Crystal  Space group  Method  Result
CaIrIn4  Pmma  r²SCAN  volume per atom 23 Å³/atom
monoclinic Au5In2Ga2  #12  r²SCAN  N(E_F) including spin-orbit coupling 0.36 per eV per atom